Computed values

Crystal  Space group  Case  Functional  Result
EuAsO2Br  P21/m  151Eu Mössbauer spectrum  r2SCAN  δ(Eu) relative to EuF3 -13.1 mm/s; Eu quadrupole coupling constant 11.50 mm/s; Eu-site Vzz 9.15 ×10²¹ V/m²; asymmetry parameter η of the Eu EFG tensor 0.75
EuGdP2O8  I-4m2  151Eu Mössbauer spectroscopy  r2SCAN  δ(Eu) relative to EuF3 1.3 mm/s
Zr4EuLa3O14  R-3m  151Eu Mössbauer spectroscopy  r2SCAN  δ(Eu) relative to EuF3 -0.4 mm/s
Eu2CuO4  I4/mmm  151Eu Mössbauer spectrum  r2SCAN  δ(Eu) relative to EuF3 1.5 mm/s
EuClF (europium fluorochloride)  P4/nmm  151Eu Mössbauer spectroscopy  r2SCAN  δ(Eu) relative to EuF3 -14.6 mm/s; Eu quadrupole coupling constant 1.14 mm/s; Eu-site Vzz 0.91 ×10²¹ V/m²; asymmetry parameter η of the Eu EFG tensor 0.00
C12H12EuNaO12  C222_1  151Eu Mössbauer spectroscopy  r²SCAN+rVV10  δ(Eu) relative to EuF3 1.5 mm/s
EuCeP2  R-3m  151Eu Mössbauer spectroscopy  r²SCAN+rVV10  δ(Eu) relative to EuF3 -6.6 mm/s; Eu quadrupole coupling constant -0.82 mm/s; Eu-site Vzz -0.65 ×10²¹ V/m²; asymmetry parameter η of the Eu EFG tensor 0.00
AuEuSb  P6_3/mmc  151Eu Mössbauer spectroscopy  r²SCAN+rVV10  δ(Eu) relative to EuF3 -11.6 mm/s; Eu quadrupole coupling constant 1.05 mm/s; Eu-site Vzz 0.84 ×10²¹ V/m²; asymmetry parameter η of the Eu EFG tensor 0.00
EuNa3F6  R-3  151Eu Mössbauer spectroscopy  r2SCAN  δ(Eu) relative to EuF3 2.0 mm/s
ScEu2SbO6  Fm-3m  151Eu Mössbauer spectroscopy  r2SCAN  δ(Eu) relative to EuF3 -15.0 mm/s; Eu quadrupole coupling constant 0.00 mm/s
BeGd2EuO5  P2_1/c  151Eu Mössbauer spectroscopy  r2SCAN  δ(Eu) relative to EuF3 -11.7 mm/s; Eu quadrupole coupling constant 10.72 mm/s; Eu-site Vzz 8.53 ×10²¹ V/m²; asymmetry parameter η of the Eu EFG tensor 0.17
EuRaF5  C2/c  151Eu Mössbauer spectroscopy  r2SCAN  δ(Eu) relative to EuF3 1.9 mm/s
Eu2W3O12  C2/c  151Eu Mössbauer spectrum  r2SCAN  δ(Eu) relative to EuF3 1.5 mm/s
Rh3EuB2  P6/mmm  151Eu Mössbauer spectroscopy  r2SCAN  δ(Eu) relative to EuF3 -6.0 mm/s; Eu quadrupole coupling constant 44.26 mm/s; Eu-site Vzz 35.2 ×10²¹ V/m²; asymmetry parameter η of the Eu EFG tensor 0.00
Eu2KF8  C2/m  151Eu Mössbauer spectroscopy  r2SCAN  δ(Eu) relative to EuF3 6.8 mm/s
Eu2PbI6  R-3m  151Eu Mössbauer spectroscopy  r²SCAN+rVV10  δ(Eu) relative to EuF3 -13.2 mm/s; Eu quadrupole coupling constant 1.13 mm/s; Eu-site Vzz 0.90 ×10²¹ V/m²; asymmetry parameter η of the Eu EFG tensor 0.00
KEu(SO4)2  P-1  151Eu Mössbauer spectrum  r2SCAN  δ(Eu) relative to EuF3 0.0 mm/s
BeEuRbF6  P2_1/m  151Eu Mössbauer spectroscopy  r2SCAN  δ(Eu) relative to EuF3 1.9 mm/s
AlAuEu  Pnma  151Eu Mössbauer spectroscopy  r2SCAN  δ(Eu) relative to EuF3 -7.1 mm/s; Eu quadrupole coupling constant 12.42 mm/s; Eu-site Vzz 9.89 ×10²¹ V/m²; asymmetry parameter η of the Eu EFG tensor 0.36
EuTl2LiCl6  P2_1/c  151Eu Mössbauer spectroscopy  r²SCAN+rVV10  δ(Eu) relative to EuF3 -0.1 mm/s
C14H28Eu2N4O24  P-1  151Eu Mössbauer spectroscopy  r²SCAN+rVV10  δ(Eu) relative to EuF3 1.5 mm/s
cubic Laves phase Rh2Eu  -  151Eu Mössbauer spectroscopy  r2SCAN  δ(Eu) relative to EuF3 -3.4 mm/s; Eu quadrupole coupling constant 0.00 mm/s
BaEuAl4O8  P-31m  151Eu Mössbauer spectrum  r2SCAN  δ(Eu) relative to EuF3 -14.2 mm/s; Eu quadrupole coupling constant -15.29 mm/s; Eu-site Vzz -12.2 ×10²¹ V/m²; asymmetry parameter η of the Eu EFG tensor 0.00
EuScGe  I4/mmm  151Eu Mössbauer spectrum  r2SCAN  δ(Eu) relative to EuF3 -8.1 mm/s; Eu quadrupole coupling constant -2.39 mm/s; Eu-site Vzz -1.90 ×10²¹ V/m²; asymmetry parameter η of the Eu EFG tensor 0.00